DFT results

r2SCAN predicts that MoFe2GaN (space group P4/mmm) has a d_NN(Fe–N) of 1.90 angstrom, a d_NN(Mo–N) of 2.04 angstrom and a d_NN(Mo–Ga) of 2.69 angstrom.
r2SCAN gives La₂CuPtO₆ (space group P2₁/m, no. 11) an energy offset ΔE to the next same-spin valence band of 0.00 eV.
r2SCAN+U+rVV10 gives KMgNiCl₆ (space group C2, no. 5) a calculated band-gap energy of 0.5 eV.
r2SCAN gives Ti3Cu4Al2 (space group P-3m1) a ⟨V_Bader⟩(Ti) of 11.2 Å³, a ⟨V_Bader⟩(Cu) of 17.3 Å³ and a ⟨V_Bader⟩(Al) of 11.2 Å³.
r2SCAN predicts that Ba2SmOsO6 (space group Fm-3m) has an O 2p orbital occupancy per atom of 5.0 and a mean energy of the filled oxygen 2p states measured from the valence band edge of -3.47 eV.
r2SCAN predicts that PbY6O12 (space group P-1) has a hull distance of 60 meV atom⁻¹, a cohesive energy of 6.40 eV per atom, a density of 5.83 g/cm³ and a formation energy E_f calculated with spin–orbit coupling (SOC) of -3.148 eV per atom.
r2SCAN gives RuBe₂ (space group P6₃/mmc, no. 194) a plasma energy of 4.07 eV, a √⟨v_F²⟩ of 3.16 ×10⁵ m/s, an interconnect figure of merit ρλ of 10.4 ×10⁻¹⁶ Ω m², a smallest principal plasma frequency of 3.95 eV, a maximum plasma frequency of 4.14 eV and a resistivity × MFP along the best axis of 10.3 ×10⁻¹⁶ Ω m².
r2SCAN predicts that Ba₂MgZn₄Sn₃ (space group P-4m2, no. 115) has a principal component of the electric field gradient at the barium site of 4.80 ×10²¹ V/m², a η of the EFG at Ba of 0.88, a magnitude of C_Q(Ba) of 27.4 MHz, a highest Ba NQR frequency of 15.4 MHz, a principal component of the electric field gradient at the magnesium site of -1.36 ×10²¹ V/m² and a η of the EFG at Mg of 0.00.
r2SCAN predicts that CrPt₈ (space group I4/mmm, no. 139) has a Fermi-level DOS projected onto Cr 3d orbitals (per eV per Cr atom) of 1.88 and a Fermi-level DOS projected onto Pt 5d orbitals (per eV per Pt atom) of 1.36.
r2SCAN predicts that Au₂NbGa (space group P4/mmm, no. 123) has an electronic density of states at the Fermi level N(E_F) of 0.45 per eV per atom.
r2SCAN+rVV10 gives SrZr₄Te₈ (space group C2/m, no. 12) a V/N of 34 Å³/atom.
r2SCAN gives Ti₂VZnN (space group P4/mmm, no. 123) an electronic density of states at the Fermi level N(E_F) of 0.28 per eV per atom.